DFT results

RPBE//rev-vdW-DF2 predicts that the deposition of MoSi2(s) from Mo(PF3)6(g) and 2 SiH3N(CH3)2(g), releasing 6 PF3(g), 2 CH3NCH2(g) and 4 H2(g) (remark: this method missed its lab check, putting depositions too far uphill) has a ΔE_elec of reaction of 2.82 eV, a reaction Gibbs energy at 200 °C with all gaseous species at partial pressures of 1 bar of -4.32 eV, a reaction Gibbs energy at 300 °C with all gaseous species at partial pressures of 1 bar of -5.62 eV and a reaction Gibbs energy at 400 °C with all gaseous species at partial pressures of 1 bar of -6.91 eV.
hybrid DFT (HSE06) predicts that N on C's site next to S on C's site in C [Fd-3m] (charge +2, spin 1/2, about C3v symmetry, nucleus: S with 3 C at 1.68 Å and 1 N at 1.98 Å, part of the defect, 1.98 Å from the atom with the most spin) has a ³³S quadrupolar coupling constant CQ of 20.6 MHz, a nuclear quadrupole coupling asymmetry η of 0.00, an integrated spin magnetization in the atom's Voronoi volume of 0.355 electrons, a s-projected spin magnetization within the atom's PAW sphere of 0.048 electrons, an atomic p spin population ρp (PAW sphere) of 0.254 electrons and an atomic d spin population ρd (PAW sphere) of 0.010 electrons.
DFT (r2SCAN) predicts that chlorine trapped by the silicon vacancy in titanium disilicide [Cmcm] (energetically preferred Si site, Cl adjacent to 4 Ti and 8 Si, includes forming the vacancy, Cl2 gas as the chlorine source, removed atom going to pure silicon) (remark: not checked against measurements) has a solution energy E_sol excluding zero-point energy of 2.26 eV and a zero-point-corrected energy of solution ΔE_sol of 2.28 eV.
r2SCAN+rVV10 gives the etch step (*Ge)(*GeH)2GeH + Br2(g) → (*GeH)2GeHBr + *GeBr (Br2 breaking the Ge-Ge back bond) on (110)-oriented germanium in which every top surface atom carries one H atom (cell area 1.36 nm²) (remark: not checked against measurements) an E_rxn (product minus isolated reactants) of -1.59 eV.